Q: What does optB88-vdW give for Tl$_{2}$CdSnSe$_{4}$ in I$\bar{4}$2m?
A: The formation energy is -0.5 eV/atom.

Task: estimate the PBE+D3 result for B2 NiGa in Pm$\bar{3}$m.
Answer: formation energy -0.4 eV/atom
Experiment gives it a formation enthalpy of -91 kJ/mol (B2).

Task: estimate the r2SCAN meta-GGA result for ZnSe.
Answer: formation energy -0.9 eV/atom
When it is measured, the formation enthalpy is -39.9 kcal/mol, or -0.865 eV/atom.

Q: What does PET-OMATPES (a learned potential that was trained on r²SCAN), at its own relaxed structure and not DFT's give for NbPt$_{3}$ in P2$_{1}$/m?
A: The formation energy is -0.7 eV/atom.